Al₂CaO₆Si [P2₁/c, No. 14] | r2SCAN meta-GGA | electronic permittivity by r2SCAN 2.98
CsSrBiO3 [P3] | r2SCAN meta-GGA | electronic permittivity by r2SCAN 3.46
Na3LuTiO5 [C2] | r2SCAN meta-GGA | electronic permittivity by r2SCAN 3.65
Br₅Cs₃I₂Pb₂ [I4/mmm, No. 139] | r2SCAN meta-GGA | electronic permittivity by r2SCAN 3.92